Within r2SCAN+rVV10, Ni<sub>3</sub>N(10-11) deposited on PdCoO<sub>2</sub>(01-12) is found to have an ideal work of separation (W<sub>sep</sub>) of 2.41 J m-2, a minimum interfacial distance of 1.85 Å and a CPD of -0.58 eV.
Within r2SCAN+rVV10, I41md NbP(101) on F-43m CdS(110) (remark: this method failed a lab check: work of separation) is found to have an ideal work of separation (W<sub>sep</sub>) of 1.66 J m-2.
F-43m CuBr(100) on F-43m ZnSe(100), fit 2 was studied in r2SCAN+rVV10, where its ideal work of adhesion equals 1.37 J m-2, its minimum distance across the interface equals 2.32 Å and its interface dipole Δ equals -0.17 eV.
MgO(100) deposited on GaAs(110) was studied in r2SCAN+rVV10, where its ideal work of separation (W<sub>sep</sub>) equals 0.30 J m-2, its minimum interfacial distance equals 3.05 Å and its interface dipole Δ equals -0.10 eV.
the interface between CuPd(110) and WO<sub>3</sub>(001) was studied in r2SCAN+rVV10 (remark: this method failed a lab check: a work of adhesion's change between two substrates), where its separation work equals 0.74 J m-2, its W<sub>ad</sub> (capped at 2γ_metal) equals 0.74 J m-2 and its equilibrium wetting angle θ<sub>eq</sub> equals 128 °.
Within r2SCAN+rVV10, Nb<sub>3</sub>B<sub>4</sub>(001) deposited on Co<sub>2</sub>MnSi(110) is found to have an ideal work of separation (W<sub>sep</sub>) of 4.00 J m-2, a minimum interfacial distance of 2.35 Å and a CPD of -0.97 eV.
the interface between Ti(0001) and anatase-structured TiO<sub>2</sub>(001) was studied in r2SCAN+rVV10 (remark: this method failed its lab check), where its separation work equals 3.35 J m-2, its W<sub>ad</sub> (capped at 2γ_metal) equals 3.35 J m-2 and its equilibrium wetting angle θ<sub>eq</sub> equals 67 °.
Bi<sub>2</sub>SiO<sub>5</sub>(100) deposited on trigonal Si<sub>3</sub>N<sub>4</sub>(10-10) was studied in r2SCAN+rVV10, where its ideal work of separation (W<sub>sep</sub>) equals 3.68 J m-2, its minimum interfacial distance equals 1.62 Å and its interface dipole Δ equals -1.45 eV.
Within r2SCAN+rVV10, NdGaO<sub>3</sub>(001) deposited on LaRhO<sub>3</sub>(100) is found to have an ideal work of separation (W<sub>sep</sub>) of 3.33 J m-2, a minimum interfacial distance of 1.98 Å and an interface dipole Δ of 0.41 eV.
Within r2SCAN+rVV10, P4/mmm FePt(100) on I-4 BAsO4(100) (remark: this method failed a lab check: work of separation) is found to have an ideal work of separation (W<sub>sep</sub>) of 1.72 J m-2.
Within r2SCAN+rVV10, I-42m Cu2WS4(001) on I41/amd ThCl4(001) is found to have an ideal work of separation (W<sub>sep</sub>) of 0.28 J m-2, a minimum interfacial distance of 3.12 Å and an interface dipole Δ of -0.56 eV.
Within r2SCAN+rVV10, Fm-3m CrN(100) on I4/mmm Ba3In2O6(001) is found to have an ideal work of separation (W<sub>sep</sub>) of 1.28 J m-2, a minimum interfacial distance of 2.01 Å and an interface dipole Δ of 1.17 eV.
Within r2SCAN+rVV10, Ni<sub>3</sub>Sn<sub>4</sub>(001) deposited on CdZnTe<sub>2</sub>(001) [zincblende (100)] (remark: this method failed a lab check: work of separation) is found to have an ideal work of separation (W<sub>sep</sub>) of 0.82 J m-2.
Ta<sub>2</sub>Ni(110) deposited on TeO<sub>2</sub>(101) was studied in r2SCAN+rVV10 (remark: this method failed a lab check: work of separation), where its ideal work of separation (W<sub>sep</sub>) equals 4.90 J m-2.
Within r2SCAN+rVV10, NiSb<sub>2</sub>(010) deposited on Cu<sub>2</sub>ZnSnS<sub>4</sub>(001) (remark: this method failed a lab check: work of separation) is found to have an ideal work of separation (W<sub>sep</sub>) of 0.92 J m-2.
CdTe(110) deposited on K<sub>2</sub>PdCl<sub>6</sub>(110) was studied in r2SCAN+rVV10, where its ideal work of separation (W<sub>sep</sub>) equals 0.23 J m-2, its minimum interfacial distance equals 2.73 Å and its interface dipole Δ equals -0.73 eV.